Simulation summary

formula, symmetry, functional, result
Sc2CBi, P63/mmc, r²SCAN, width of the hyperbolic range of photon energy 0.29 eV; chroma C* 2; lightness L* 76.2; redness a* -1; yellowness b* 2; least plasma energy over polarisations 1.32 eV
Fe₅Sn, P3̄m1, r²SCAN, volume 13.1 Å³/atom
In₃AlP₄, P4̄3m, r2SCAN's bands fitted to HSE06's (with spin-orbit coupling), "band gap of the bands used, in HSE06 with spin-orbit coupling 1.98 eV"
ErZnAsO, P4/nmm, HSE06, lattice thermal conductivity along a at 300 K by the Boltzmann equation in HSE06 6.96 W/(m K); lattice thermal conductivity along b at 300 K by the Boltzmann equation in HSE06 6.96 W/(m K); lattice thermal conductivity along c at 300 K by the Boltzmann equation in HSE06 2.42 W/(m K); free path beyond which half of the heat is carried at 300 K by the Boltzmann equation in HSE06 16.1 nm; mean lattice thermal conductivity with one isotope of each element at 300 K by the Boltzmann equation in HSE06 5.48 W/(m K); share of the heat-carrying phonons' scattering that is by four-phonon collisions at 300 K by the Boltzmann equation in HSE06 9.2 %